DFT results

rev-vdW-DF2 gives the reaction HfCl4* + SiCl3* → HfCl3* + SiCl4* on Si-terminated HfSi(210) (axes b < c < a) (remark: this method missed its lab check; further bonds break past the saddle; the top lies below the separated reactants or products) an E_act vs. separately adsorbed reactants of 1.67 eV. DFT (r2SCAN) gives NbP [I41md] (NbAs-type structure, in tension along [001], other stresses relaxed) an ε_trans along [100] at ε_axial = +30% of -5.8 %, an ε_trans along [100] at ε_axial = +32.5% of -6.1 %, an ε_trans along [100] at ε_axial = +35% of -6.4 % and an ε_trans along [100] at ε_axial = +37.5% of -6.8 %. DFT (r2SCAN) gives an O atom (bonded to 2 In and 1 Ga; to 1 In and 2 Ga without the defect; 3.30 Å from the defect) at an O vacancy with one H 4.3 Å away (charge +1; as H on metal; the missing O was bonded to 1 In and 2 Ga; the metals nearest to the vacant site are Ga at 1.9 Å, In at 2.0 Å, Ga at 2.3 Å, In at 2.9 Å and Ga at 3.5 Å) in amorphous indium-gallium oxide (1:2 In:Ga) (remark: such values missed their lab check; a learned potential made the glass) a ¹⁷O C_Q of 5.39 MHz and an asymmetry ηQ of the quadrupole coupling tensor of 0.72. r2SCAN on r2SCAN+rVV10 geometries predicts that an N atom (in C12H29N3Ta; bonded to 2 C and Ta) of the adsorbed product of the step O-H* + Ta(NtBu)(NEt2)3 → O-Ta(NtBu)(NEt2)2* + HNEt2 on am-InGaZnO4 with a surface OH concentration of 6.9 per nm² (coverage 0.86 per nm²) (remark: one small patch, and a learned potential made the glass; the surface is metastable, as it has a lower form; the product may have lower forms) has a Q_Bader of N (ground state) of -1.24 e, a Bader charge of N with the core hole (hole charge included) of -1.19 e and a screening electrons gained by the adsorbate with the core hole (Bader count, which overstates charge transfer) of 0.20.